DFT results

* Sn2SiGeO8 [Immm]: DFT-LDA (remark: doubtful: it includes the strain energy of another functional's geometry) energy of mixing from SnGeO4 and SnSiO4 in the Cmmm structure 3.184 meV/atom